The reaction O-H* + Y(MeCp)3 → O-Y(MeCp)2* + MeCpH (Y(MeCp)3 = tris(methylcyclopentadienyl)yttrium) at a full inhibitor layer of (dimethylamino)trimethylsilane (bound by SiMe3(NMe2) + H* → SiC3H9* + C2H7N; 2.5 per nm²) on a-HfO2 with an OH site density of 6.7 sites/nm² (at a gas pressure of 10 Pa, in a 1.19 nm² simulation cell) was studied in transition-state theory on HSE06-D3(BJ)//r²SCAN+rVV10 (remark: not checked against measurements; a surface atom is drawn up, over an unknown barrier; an unconfirmed saddle; one patch of a glass that a learned potential made; with estimated vibrations), where its log10 of the net rate per site in s⁻¹, ignoring competing reactions (150 °C) equals -22.7, its log10 of the net rate per site in s⁻¹, ignoring competing reactions (250 °C) equals -19.0 and its log10 of the net rate per site in s⁻¹, ignoring competing reactions (350 °C) equals -16.5.